PuICl (P3m1)
functional: r²SCAN+rVV10
computed bandgap: 0.00 eV